DFT results

HSE06@PBE gives Sn2F3I [Cmcm] a theoretical smallest direct gap of 3.179 eV.

PET-OMat-S+D3(BJ) (machine-learned potential) gives In4AlGaSe3S3 [Cm] a volume of 23.9 Å³ per atom.

PET-MAD-S 1.6 (machine-learned potential) predicts that ScAl2In3N6 [C2/m] (remark: without LO-TO splitting) has a highest zone-center phonon frequency of 673 cm⁻¹.

rev-vdW-DF2 predicts that the neutral Se_Mo defect (next to 3 Se and 3 Te) in trigonal Mo₂SeTe₃ [P3m1, trigonal] (24-atom supercell) has a mean outward shift of the defect site's first shell of neighbours of 0.177 Å and a largest shift of a host atom of 0.251 Å.

DFT (PBEsol) gives a (010)-oriented film of TiSi (roughly 8 Å in thickness, outermost Ti sites occupied by Hf) a density of states within about 0.2 eV of the Fermi level of 0.654 states/eV per atom.

DFT (r2SCAN) gives a rhombohedral CSi₃(112̄0) slab [R3m, rhombohedral] (slab thickness = 8.5 Å) a work function of 4.85 eV.

DFT (PBEsol) predicts that a tetragonal CoRuAl₂(110) slab [P4/mmm, tetragonal] (slab thickness = 4.1 Å) has a mean distance to the nearest neighbour of 2.427 Å, a distance between the film's outermost nuclei of 2.216 Å and a shortest distance between two atoms of 2.396 Å.

DFT (r2SCAN) gives hexagonal BaAlSi [P6̄m2, hexagonal] a lattice constant a of 4.302 Å and a lattice constant c of 5.213 Å.

hybrid DFT (HSE06) predicts that a freestanding sheet of monoclinic BiSbSeTe₂ [P2/m, monoclinic] (2L) has a theoretical band gap of 0.82 eV.

DFT (PBEsol) predicts that a monoclinic CoCu(001) slab [P2/m, monoclinic] (slab thickness = 14.2 Å) has a net magnetic moment of 0.83 μB per atom.

PET-OMat-S (machine-learned potential) predicts that monoclinic Co₂CuAuIn₃Al₃ [Pm, monoclinic] has a formation energy of -0.15 eV per atom.

DFT (PBE) gives a monoclinic Pd₂PtCo₃O₆(100) slab [C2/m, monoclinic] (slab thickness = 14.7 Å) (remark: doubtful: it includes the strain energy of another functional's geometry) a surface energy of 1.59 J/m².

In the lab, BN (cubic, F-43m) shows an electron affinity of -0.3 eV. DFT-LDA gives a freestanding sheet of hexagonal BN [P6̄m2, hexagonal] (3L) an electron affinity of 1.77 eV.

DFT (PBEsol) gives an orthorhombic PtNi₂Al₃(100) slab [Cmmm, orthorhombic] (slab thickness = 6.2 Å) a theoretical band gap of 0.00 eV.

DFT-LDA predicts that orthorhombic BaAg₂TiS₄ [I222, orthorhombic] (remark: doubtful: the gap is so narrow that the bands may be crossed or inverted) has a theoretical band gap of 0.06 eV.

DFT (PBEsol) gives Lu substituting for V in Ca3VCAs2 [P-6m2] (1 in 4) a substitution energy of -1.69 eV.